| Crystal | Symmetry | Functional | Site-projected magnetic moment of Hf [μB] | Site-projected magnetic moment of Mn [μB] | Site-projected magnetic moment of Co [μB] | Site-projected magnetic moment of Ir [μB] |
|---|---|---|---|---|---|---|
| HfMnCo2Ir2Al2 | P-4m2 | r²SCAN | -0.15 | 3.35 | 1.22 | 0.05 |